| formula | symmetry | system | method | result | measured |
|---|---|---|---|---|---|
| VMoO5F | Pc | - | r2SCAN+U | calculated density 4.00 g cm⁻³; decomposition energy ΔEd (compound minus competing phases) 31 meV/atom | - |
| Rb2KCu3P2 | R-3m | - | r2SCAN+rVV10 | calculated density 3.91 g cm⁻³; decomposition energy ΔEd (compound minus competing phases) 33 meV/atom; atomization energy per atom 3.12 eV/atom | - |
| Ta2Nb2V7Ge | P-3m1 | - | r²SCAN | calculated density 9.03 g cm⁻³; decomposition energy ΔEd (compound minus competing phases) -2 meV/atom; atomization energy per atom 5.67 eV/atom; density of states at the Fermi level 0.84 per eV per atom | - |
| half-Heusler MgAuSn | F-43m | - | r²SCAN | calculated density 8.46 g cm⁻³; decomposition energy ΔEd (compound minus competing phases) -66 meV/atom; atomization energy per atom 3.27 eV/atom; density of states at the Fermi level 0.33 per eV per atom | - |
| BiSe (bismuth monoselenide) | C2/m | - | HSE06+D3 | calculated density 7.62 g cm⁻³ | BiSe (nevskite, P-3m1): density 8.31 g/cm³ |
| InTe (indium monotelluride) | P63/mmc | - | r²SCAN | calculated density 5.36 g cm⁻³; decomposition energy ΔEd (compound minus competing phases) -54 meV/atom | InTe (I4/mcm): density 6.29 g/cm³ (298 K) |
| LaMg3Sb5Se6S6 | Cm | - | r²SCAN | calculated density 4.28 g cm⁻³; decomposition energy ΔEd (compound minus competing phases) 46 meV/atom; atomization energy per atom 3.51 eV/atom | - |
| Ca2Y2OsIr7 | R3m | - | r²SCAN | calculated density 13.93 g cm⁻³; decomposition energy ΔEd (compound minus competing phases) 14 meV/atom; atomization energy per atom 6.49 eV/atom; density of states at the Fermi level 0.56 per eV per atom | - |
| Ru2SeS3 | P21 | - | r²SCAN | calculated density 6.69 g cm⁻³; decomposition energy ΔEd (compound minus competing phases) 25 meV/atom; atomization energy per atom 4.62 eV/atom | - |
| YTe2 | P4/nmm | - | r2SCAN+rVV10 | calculated density 6.59 g cm⁻³; decomposition energy ΔEd (compound minus competing phases) 40 meV/atom; atomization energy per atom 4.49 eV/atom; density of states at the Fermi level 0.16 per eV per atom | - |
| Mg6Cd2SeS7 | P-4m2 | - | r²SCAN | calculated density 2.95 g cm⁻³; decomposition energy ΔEd (compound minus competing phases) 30 meV/atom; atomization energy per atom 3.65 eV/atom | - |
| NaNO2 (sodium nitrite) | Imm2 | - | r2SCAN+rVV10 | calculated density 2.27 g cm⁻³; decomposition energy ΔEd (compound minus competing phases) 31 meV/atom; atomization energy per atom 3.88 eV/atom | density 2.17 g/cm³ |
| Be2PH | R-3m | - | r2SCAN+rVV10 | calculated density 1.73 g cm⁻³; decomposition energy ΔEd (compound minus competing phases) 118 meV/atom; atomization energy per atom 3.54 eV/atom | - |
| SrFe4O7 | P312 | - | r²SCAN | calculated density 4.60 g cm⁻³; decomposition energy ΔEd (compound minus competing phases) 24 meV/atom; atomization energy per atom 5.29 eV/atom | - |
| TlCuCd2Sb2Se2S4 | I-4 | - | r²SCAN | calculated density 5.36 g cm⁻³; decomposition energy ΔEd (compound minus competing phases) 23 meV/atom; atomization energy per atom 3.00 eV/atom | - |
| PtSnSb2 | Immm | - | r2SCAN+rVV10 | calculated density 8.92 g cm⁻³; decomposition energy ΔEd (compound minus competing phases) 64 meV/atom; atomization energy per atom 4.13 eV/atom; density of states at the Fermi level 0.32 per eV per atom | - |
| Li4NbO4 | P2/c | - | r²SCAN | calculated density 3.23 g cm⁻³; decomposition energy ΔEd (compound minus competing phases) 99 meV/atom; atomization energy per atom 4.99 eV/atom; density of states at the Fermi level 0.19 per eV per atom | - |
| Ta5BiO | P4/mmm | - | r2SCAN+rVV10 | calculated density 15.61 g cm⁻³; decomposition energy ΔEd (compound minus competing phases) 425 meV/atom; atomization energy per atom 6.94 eV/atom; density of states at the Fermi level 0.64 per eV per atom | - |
| CeHf7O16 | P2 | - | r²SCAN | calculated density 9.06 g cm⁻³; decomposition energy ΔEd (compound minus competing phases) 55 meV/atom; atomization energy per atom 7.65 eV/atom | - |
| CdIn2SnP4 | I-4 | - | r²SCAN | calculated density 4.74 g cm⁻³; decomposition energy ΔEd (compound minus competing phases) 7 meV/atom; atomization energy per atom 3.11 eV/atom | - |
| AuGe | Pmma | no spin | r²SCAN | calculated density 10.92 g cm⁻³; atomization energy per atom 3.57 eV/atom; density of states at the Fermi level 0.274 per eV per atom | - |
| LiBe | Fd-3m | - | r²SCAN | calculated density 1.19 g cm⁻³; decomposition energy ΔEd (compound minus competing phases) 241 meV/atom; atomization energy per atom 2.45 eV/atom; density of states at the Fermi level 0.31 per eV per atom | - |
| Cu2Zn3(AsO4)3 | C2/c | - | r2SCAN+U | calculated density 5.14 g cm⁻³; decomposition energy ΔEd (compound minus competing phases) 3 meV/atom | - |
| VRu | Pmma | - | r²SCAN | calculated density 9.40 g cm⁻³; decomposition energy ΔEd (compound minus competing phases) 6 meV/atom; atomization energy per atom 5.81 eV/atom; density of states at the Fermi level 0.44 per eV per atom | - |
| Ba3HgAl2O5Te | P213 | - | r²SCAN | calculated density 5.91 g cm⁻³; atomization energy per atom 5.18 eV/atom | - |
| Zn3GaAl3 | R-3 | - | r²SCAN | calculated density 5.31 g cm⁻³; decomposition energy ΔEd (compound minus competing phases) 53 meV/atom; atomization energy per atom 2.52 eV/atom; density of states at the Fermi level 0.32 per eV per atom | - |
| SrTiPd2Bi2 | R3m | - | r²SCAN | calculated density 8.51 g cm⁻³; atomization energy per atom 3.82 eV/atom; density of states at the Fermi level 0.103 per eV per atom | - |
| K4Tl4Al6Si6O24ClF | P23 | - | r²SCAN | calculated density 3.60 g cm⁻³; decomposition energy ΔEd (compound minus competing phases) 26 meV/atom; atomization energy per atom 5.64 eV/atom | - |
| CsI2Cl5 | P-1 | - | r2SCAN+rVV10 | calculated density 3.55 g cm⁻³; decomposition energy ΔEd (compound minus competing phases) 24 meV/atom; atomization energy per atom 2.15 eV/atom | - |
| TiGeO4 | Pmn21 | - | r²SCAN | calculated density 5.18 g cm⁻³; decomposition energy ΔEd (compound minus competing phases) 11 meV/atom; atomization energy per atom 5.88 eV/atom | - |
| MgTe9 | C2 | - | r2SCAN+rVV10 | calculated density 5.83 g cm⁻³; decomposition energy ΔEd (compound minus competing phases) 42 meV/atom; atomization energy per atom 2.61 eV/atom | - |
| Nb3SI7 | C2/m | - | r2SCAN+D4 | calculated density 5.14 g cm⁻³; decomposition energy ΔEd (compound minus competing phases) -18 meV/atom | - |